- Ce-doped polar orthorhombic Hf0.5Zr0.5O2 (Pca2₁) with Ce on 6.25% of cation sites, (111) film at -2% biaxial strain, one quasi-random Hf15Zr15Ce2O64 cell: DFT-PBEsol (remark: not checked against measurements) lattice constant a 5.208 Å, lattice constant b 5.033 Å, lattice constant c 5.061 Å
- gas-phase dissociative ionization e⁻ + CuCl(vtms) → CuCl + SiMe3(vinyl)⁺ + 2 e⁻, vtms: vinyltrimethylsilane: B2GP-PLYP-D3(BJ)//ωB97X-D3(BJ) (remark: not checked against measurements) thermochemical threshold energy at 0 K 11.11 eV
- amorphous phase of In-Ga-Zn-O with 10:1:1 cation stoichiometry, Zn atom (bonded to 4 O; 3.18 Å from the defect) at an O vacancy (charge +2; the missing O was bonded to 3 In; nearest metals In at 2.4 Å, In at 2.6 Å, In at 2.9 Å, In at 2.9 Å and Zn at 3.2 Å): LAK on r2SCAN geometries (remark: such values missed their lab check; a learned potential made the glass) quadrupole coupling C_Q of ⁶⁷Zn -21.2 MHz
- ZrO2 (polar orthorhombic, Pca2_1) co-doped with Gd on 6.25% and Ge on 3.12% of cation sites, with charge-compensating vacancies on 1.56% of the O sublattice, stress-free, one quasi-random Zr29Gd2GeO63 cell, uniform polarization reversal with the polar and spacer layers swapping roles: HSE06 on r2SCAN+rVV10 geometries (remark: not checked against measurements) switching barrier 27.4 meV per formula unit
- bare RuAl(110), Si atom (bonded to 2 H, and to 2 Ru of the surface) of intact adsorbed SiH2, coverage 1.00 per nm²: PBEsol ΔSCF on r2SCAN+rVV10 geometries (remark: its lab check passed, but had no case like this; at best metastable, as a reacted form is lower) core-level Si 2p3/2 binding energy (from the Fermi level, calibrated to one measured line) 98.82 eV
- third intermediate in the aqueous cleavage of the Si-N bond of Si(NHSiH3)2F-NHSiH3 (a cluster model of silicon nitride) by HF with acetic acid, 3 further explicit waters, etchant at 1 mol/L, its parts already together, associative path; at this point: adduct: B3LYP-D4/C-PCM Si-N distance (bond to the leaving group) 1.867 Å
- Ni12P5 (I4/m), r2SCAN structure: LAK + Boltzmann transport with a constant mean free path (remark: the same calculation in r2SCAN missed its lab check) apparent carrier density from the size of the mean Hall coefficient at 295 K 13.6 ×10²² cm⁻³, Hall mobility at 295 K per nm of mean free path 0.299 cm²/(V s)
- single gas-phase pair of neutral Zn and Ba atoms, lowest electronic state found, relative to the separate atoms: scalar-relativistic CCSD(T) (remark: not checked against measurements) interaction energy (2.8 Å apart) 0.989 eV, interaction energy (3 Å apart) 0.563 eV, interaction energy (3.25 Å apart) 0.266 eV
- quartz (SiO2) (#154), gold at the silicon position (Au_Si), net spin 2 μB at charge +1 and 1 μB at charge 0: DFT-HSE06 mass-weighted displacement ΔQ between the charge states (+1/0) 3.76 amu^½ Å, largest displacement of an atom between the charge states (+1/0) 0.46 Å
- zincblende GaAs (#216), hafnium at the gallium position (Hf_Ga), charge +1, no free-carrier scattering: HSE06 (partly with r2SCAN force constants) + T-matrix and Boltzmann transport (remark: the same calculation in r2SCAN missed its lab check on dopants that give free carriers; the defect's scattering is probably a little low; from a small supercell, whose images affect the defect strongly) lattice thermal conductivity at 300 K (1e17 defects/cm³) 46.1 W/(m K), lattice thermal conductivity at 300 K (1e18 defects/cm³) 45.0 W/(m K), lattice thermal conductivity at 300 K (1e19 defects/cm³) 38.6 W/(m K), lattice thermal conductivity at 300 K (1e20 defects/cm³) 23.1 W/(m K), lattice thermal conductivity at 300 K (1e21 defects/cm³) 8.89 W/(m K)
- a-Si2N2O with mixed termination (1.7 NH2 + 3.4 OH + 3.4 NH per nm²), reaction BuSH → SBu* + H* (by S-H scission, opening one of the surface's Si-N bonds; BuSH = butanethiol), 1.18 nm² cell: rev-vdW-DF2//r2SCAN+rVV10 (remark: r2SCAN+rVV10 missed its lab check on barriers; its edge-sharing tetrahedra may be unusually reactive; one patch of a glass that a learned potential made; the slab has a lower form) activation barrier (from the adsorbed state) 1.36 eV, transition-state energy (relative to the separated reactants) 0.69 eV
- Rh (Fm-3m), Cr on Rh's site: DFT-r2SCAN (remark: it's magnetic in only some functionals) relaxation volume (216-site supercell) -0.8 Å³, distance from the defect atom to the nearest Rh atom 2.67 Å, Bader charge of the Cr defect atom 1.02 e, local magnetic moment of the Cr defect atom along the cell's 2.50 μB
- gas-phase reaction AlH(CH3)F → AlH(CH3) + F: a collision-limit estimate on ωB97M(2)//PBE0-D3(BJ) with Lindemann falloff (remark: not checked against measurements) log10 of an upper bound on the rate constant in s⁻¹ (300 °C, in 100 Pa of N2) -43.7
- BaMg4Si3 (#123), r2SCAN structure: r2SCAN + Boltzmann transport with a constant relaxation time (remark: this method missed its lab check on Hall coefficients for a constant mean free path) ordinary weak-field Hall coefficient at 295 K (negative if electron-like) (field along a) 49.5 ×10⁻¹⁰ m³/C, ordinary weak-field Hall coefficient at 295 K (negative if electron-like) (field along c) -70.8 ×10⁻¹⁰ m³/C, ordinary weak-field Hall coefficient at 295 K (negative if electron-like) (averaged over directions) 9.40 ×10⁻¹⁰ m³/C
- chlorinated monoclinic HfO2(-111), with 9.2 Cl per nm², reaction Hf* + 4 Cl* + CH3CN(g) → Hf vacancy + HfCl4(CH3CN)(g) at a top Hf atom (originally bonded to 4 O and 3 Cl), 1.31 nm² cell: RPBE//r2SCAN+rVV10 (remark: not checked against measurements; includes the strain of a crowded layer; may include a rearrangement of the surface) overall reaction energy per atom removed -2.81 eV
- pristine Mo(110), reaction MeSO3H → O3SMe* + H* (by O-H scission; MeSO3H = methanesulfonic acid), 1.12 nm² cell, gas at 10 Pa: transition-state theory on rev-vdW-DF2//r2SCAN+rVV10 (remark: this method missed its lab check on sticking probabilities; a lower, reacted state exists; an upper limit; no saddle was found) log10 of the net rate per site in s⁻¹, ignoring competing reactions (150 °C) 4.4, log10 of the net rate per site in s⁻¹, ignoring competing reactions (250 °C) 4.4, log10 of the net rate per site in s⁻¹, ignoring competing reactions (350 °C) 4.3, log10 of the net rate per site in s⁻¹, ignoring competing reactions (450 °C) 4.3